DFT results

crystal  system  functional  remark  log10(kf/s⁻¹) at 200 °C  log10(kf/s⁻¹) at 300 °C  log10(kf/s⁻¹) at 400 °C  log10 of the probability of reaction per impinging gas molecule at 300 °C, provided the layer does not block it
reaction MoO2(acac)2* → MoO2(acac)* + acac* on Mo(321) precovered with 7.8 O per nm²  1.67 nm² cell, acac: acetylacetonate  harmonic transition-state theory on rev-vdW-DF2  this method missed its lab check on clean surfaces' barriers; DFT didn't follow the whole path; may be too fast, as any rise to the separated fragments isn't counted  3.6  5.2  6.4  0.0
reaction Rh(EtCp)(CO)2* → Rh(cyclo[C(CHCH3)CHCHCHCH])(CO)2* + H* on Rh(111) precovered with 5.7 NH per nm²  supercell area of 1.57 nm²  harmonic transition-state theory on optB88-vdW//rev-vdW-DF2  the same calculation in rev-vdW-DF2 missed its lab check on clean surfaces' barriers; may be too fast, as any rise to the separated fragments isn't counted  5.2  6.5  7.4  0.0